| Formula | System | Functional | Remark | Result |
|---|---|---|---|---|
| clean Si(001)-(2×1) | reaction SiH3Cl(g) → SiH2Cl* + H* (dissociative adsorption) at neighbouring atoms of two dimers in one row (bare Si and bare Si), 2.36 nm² cell | rev-vdW-DF2//r2SCAN+rVV10 | not checked against measurements | adsorption energy before reaction (negative if bound) -0.42 eV |
| α-cristobalite SiO2(101) with 4.9 single silanols per nm² | reaction O-Sn(NMe2)3* + H → O-Sn(NMe2)2(NMeCH2)* + H2 (hydrogen abstraction by a radical; following O-H* + Sn(NMe2)4 → O-Sn(NMe2)3* + HNMe2; the grafted Sn is bonded to one O of the surface), 1.63 nm² cell | r2SCAN+rVV10 | not checked against measurements | adsorption energy before reaction (negative if bound) -0.12 eV; overall reaction energy, from separated reactants to separated products -0.67 eV; energy change from separated reactants to products still adsorbed on the surface -0.70 eV; energy needed to release the adsorbed product into the gas phase 0.03 eV |
| H-terminated Si(001)-(2×1) | reaction GeCl2(g) + H* → GeHCl2* (insertion in a surface bond) at a surface Ge atom next to Ge, 2.36 nm² cell | HSE06-D3(BJ)//r2SCAN+rVV10 with a ωB97M-V cluster correction | not checked against measurements | reactant adsorption energy (negative if bound) -0.61 eV; reaction energy relative to the separated reactants -1.08 eV |
| Cl-passivated Ge(111) | reaction Si2H6(g) + Cl* → SiH3* + SiH3Cl(g) (exchange with a surface group; the two bonds swap partners) at a surface Ge atom, 1.25 nm² cell | r2SCAN+rVV10 | not checked against measurements | adsorption energy before reaction (negative if bound) -0.18 eV; overall reaction energy, from separated reactants to separated products -0.76 eV |